crystal	space group	case	method	remark	result
PtO	P42/mmc	chlorine at an interstitial site	DFT (r2SCAN)	-	volume that one added Cl atom takes up 23.5 Å³; change of the cell's net moment with one Cl atom added 0.00 μB
Pt3Si2	Cmcm	interstitial Cl	DFT (r2SCAN)	-	volume that one added Cl atom takes up 24.9 Å³; change of the cell's net moment with one Cl atom added 0.00 μB
cubic NiP2	Pa-3	interstitial Cl	DFT (r2SCAN)	with one P atom pushed out of its site	volume that one added Cl atom takes up 26.2 Å³
Pt2Ga2Al	P-3m1	chlorine at an interstitial site	DFT (r2SCAN)	-	volume that one added Cl atom takes up 16.5 Å³; change of the cell's net moment with one Cl atom added 0.00 μB